We ran rev-vdW-DF2//r2SCAN+rVV10 on the etch step (*NH)(*O)SiF2 + HCl(g) → (*NH)SiClF2 + *OH (HCl breaking the Si-O back bond; once the site has reacted with 1 HF) on a-Si₂N₂O (1.7 NH₂ nm⁻², 3.4 OH nm⁻², 3.4 NH nm⁻²) (Si site (starting bonds F 1.58, F 1.60, O 1.62, N 1.68 Å) whose 1.62 Å bond is broken, cell area 1.18 nm²) (remark: not checked against measurements; a proton is already shared or passed in the adsorbed state; one patch of a glass that a learned potential made; one site of one small amorphous model; the surface is metastable, as it has a lower form) and found that its adsorption energy E_ads before reaction (negative = exothermic) is -0.89 eV.

We ran r2SCAN+rVV10 on the etch step (*Si)(*SiH)2Si• + BCl3(g) → (*Si)(*SiH)2SiCl + BCl2(g) (the dangling bond taking Cl from BCl3) on Si(110), with one H on each top Si atom (1.25 nm² cell) (remark: not checked against measurements) and found that its adsorption energy E_ads before reaction (negative = exothermic) is -0.29 eV, its ΔE_rxn with reactants and products at infinite separation is 0.80 eV, its relative energy of the adsorbed product state (separated reactants = 0) is 0.55 eV and its desorption energy of the gas-phase product is 0.25 eV.

We ran HSE06-D3(BJ)//r2SCAN+rVV10 with a ωB97M-V cluster correction on the etch step (*O)2SiF2 + H2O(g) → (*O)SiF2(OH) + *OH (H2O breaking the Si-O back bond; once the site has reacted with 1 HF) on SiO₂ (amorphous, free surface OH: 1.4 nm⁻²) (site: Si, initial bonds: F 1.58 Å, F 1.58 Å, O 1.59 Å, O 1.61 Å, bond broken: 1.61 Å, cell area: 1.45 nm²) (remark: not checked against measurements; one patch of a glass that a learned potential made; one site of one small amorphous model; the surface is metastable, as it has a lower form) and found that its adsorption energy E_ads before reaction (negative = exothermic) is -0.47 eV and its E_rxn (product minus isolated reactants) is -0.80 eV.

When the ligand transfer F* + AlCl3 → Cl* + AlFCl2, which hands Cl to the added Al atom (originally bonded to 5 F) on alpha-AlF₃ (01-12) slab with one surplus AlF₃ formula unit on the surface (surface unit cell of 1.92 nm²) is calculated with rev-vdW-DF2//r2SCAN+rVV10 (remark: not checked against measurements), the E_ads before reaction (negative = bound) is -2.10 eV, the ΔE (separated reactants → separated products) is 0.07 eV, the reaction energy with products still adsorbed, relative to the separated reactants is -1.23 eV and the product desorption energy is 1.30 eV.

When the etch step (*Ge)2Ge(OH)2 + H2O(g) → (*Ge)Ge(OH)3 + *GeH (H2O breaking the Ge-Ge back bond; once the site has reacted with 1 H2O) on dimerized Ge(100)-(2×1) with one terminal Ge-H bond per dimer atom (1.28 nm² supercell) is calculated with r2SCAN+rVV10 (remark: not checked against measurements), the adsorption energy E_ads before reaction (negative = exothermic) is -0.51 eV and the E_rxn (product minus isolated reactants) is 0.17 eV.

When the ligand transfer F* + SiHCl(CH3)2 → Cl* + SiHF(CH3)2, which hands Cl to a top Hf atom (originally bonded to 6 F) on amorphous HfOF2 (1.39 nm² cell) is calculated with HSE06-D3(BJ)//r2SCAN+rVV10 (remark: not checked against measurements; one site of one small amorphous model), the E_ads before reaction (negative = bound) is -0.99 eV, the ΔE (separated reactants → separated products) is -0.13 eV, the reaction energy with products still adsorbed, relative to the separated reactants is -0.80 eV and the product desorption energy is 0.67 eV.

When the reaction CBr4(g) → CBr3* + Br* (dissociative adsorption; CBr3 goes to the In atom and Br to the N atom) at two bonded surface atoms (bare In and bare N) on clean InN (10-10) (surface cell area 1.61 nm²) is calculated with HSE06-D3(BJ)//r2SCAN+rVV10 (remark: not checked against measurements), the E_ads before reaction (negative = bound) is -1.35 eV and the energy change on going from the separated reactants to the product is -2.24 eV.

We ran r2SCAN+rVV10 on the reaction N-H* + InCp → N-In* + CpH (first ligand exchange) on (0001) surface of β-Si₃N₄ covered with NH₂ (6.0 nm⁻²) and NH (6.0 nm⁻²) (1.50 nm² surface cell) (remark: not checked against measurements) and found that its adsorption energy E_ads of the reactant (negative = exothermic) is -0.43 eV, its reaction energy with reactants and products at infinite separation is 0.93 eV, its E(separated products) − E(separated reactants) at the best site found is 0.79 eV, its relative energy of the adsorbed product state before desorption (separated reactants = 0) is 0.46 eV and its desorption energy of the gas-phase product is 0.47 eV.

When the reaction H2O → OH* + H* (dissociative adsorption) on bare monoclinic HfO2(-111) (1.31 nm² cell) is calculated with HSE06-D3(BJ)//r2SCAN+rVV10 (remark: not checked against measurements), the adsorption energy E_ads of the reactant (negative = exothermic) is -1.37 eV, the relative energy of the product (non-interacting reactants taken as zero) is -1.35 eV and the reaction energy from separated reactants to product at the most stable site found is -1.54 eV.

We ran r2SCAN+rVV10 on the reaction O-TiCl3* + H2O → O-TiCl2(OH)* + HCl (co-reactant's ligand exchange; following O-H* + TiCl4 → O-TiCl3* + HCl; the grafted Ti is bonded to two O and one OH of the surface) on (001) surface of monoclinic ZrO₂, hydroxylated with 7.5 bridging OH per nm² (1.07 nm² surface cell) (remark: not checked against measurements) and found that its adsorption energy E_ads of the reactant (negative = exothermic) is -1.31 eV, its reaction energy with reactants and products at infinite separation is 0.35 eV, its E(separated products) − E(separated reactants) at the best site found is -0.07 eV, its relative energy of the adsorbed product state before desorption (separated reactants = 0) is -0.32 eV and its desorption energy of the gas-phase product is 0.67 eV.

When the etch step NF3(g) → F (on 1 W) + NF2 (on 1 O) (NF3 breaking its N-F bond) on WO₃(001) (monoclinic phase, bare surface) (surface unit cell of 1.08 nm²) is calculated with HSE06-D3(BJ)//r2SCAN+rVV10 (remark: not checked against measurements), the E_ads before reaction (negative = bound) is -0.35 eV and the energy change from the separated reactants to the product is -0.25 eV.

When the reaction AsH2C(CH3)3(g) → AsHC(CH3)3* + H* (dissociative adsorption; AsHC(CH3)3 goes to the In atom and H to the P atom) at two bonded surface atoms (bare In and bare P) on (2×2) reconstruction of clean InP(111)A (surface cell area 1.80 nm²) is calculated with RPBE//r2SCAN+rVV10 (remark: not checked against measurements), the E_ads before reaction (negative = bound) is 0.01 eV and the energy change on going from the separated reactants to the product is -0.21 eV.

We ran r2SCAN+rVV10 on the reaction Zn(CH3)2(g) → ZnCH3* + CH3* (dissociative adsorption; ZnCH3 goes to the As atom and CH3 to the In atom) at two bonded surface atoms (bare In and bare As) on clean InAs (110) (surface cell area 1.57 nm²) (remark: not checked against measurements) and found that its E_ads before reaction (negative = bound) is -0.84 eV and its energy change on going from the separated reactants to the product is -1.10 eV.

When the ligand transfer F* + Al(C2H5)3 → C2H5* + AlF(C2H5)2, which hands C2H5 to a top Mg atom (originally bonded to 5 F) on MgF2(110) (1.58 nm² cell) is calculated with rev-vdW-DF2//r2SCAN+rVV10 (remark: not checked against measurements), the E_ads before reaction (negative = bound) is -1.45 eV, the ΔE (separated reactants → separated products) is 1.65 eV, the reaction energy with products still adsorbed, relative to the separated reactants is -0.73 eV, the product desorption energy is 2.37 eV and the E_rxn for the most stable form of the surface found, isolated reactants to isolated products is 1.39 eV.

We ran rev-vdW-DF2//r2SCAN+rVV10 on the etch step (*Ge)(*Si)(*SiH)Ge(OH) + H2O(g) → (*Si)(*SiH)Ge(OH)2 + *GeH (H2O breaking the Ge-Ge back bond) on Si0.5Ge0.5(100)-(2×1), with one H on each dimer atom (at the Ge that starts bonded to O at 1.81, Si at 2.40, Si at 2.47 and Ge at 2.45 Å, whose 2.45 Å bond breaks, 1.22 nm² cell) (remark: not checked against measurements; one random arrangement of the alloy) and found that its adsorption energy E_ads before reaction (negative = exothermic) is -0.46 eV and its E_rxn (product minus isolated reactants) is 0.57 eV.

We ran r2SCAN+rVV10 on the reaction C3H8(g) → CH(CH3)2* + H* (dissociative adsorption; CH(CH3)2 goes to the Al atom and H to the N atom) at two bonded surface atoms (bare Al and bare N) on bare AlN(11-20) (1.07 nm² surface cell) (remark: not checked against measurements) and found that its adsorption energy E_ads of the reactant (negative = exothermic) is -0.57 eV and its relative energy of the product (non-interacting reactants taken as zero) is -0.62 eV.